{"compound": "atomic N adsorbed on W(110), with half a layer of O in threefold hollows (2×1)", "system": "adsorbate surface density 0.88 × 10¹⁸ m⁻²", "method": "r2SCAN+rVV10", "remark": "a bond of the surface opens", "d_min(N_ads-W_surf) [Å]": 1.95}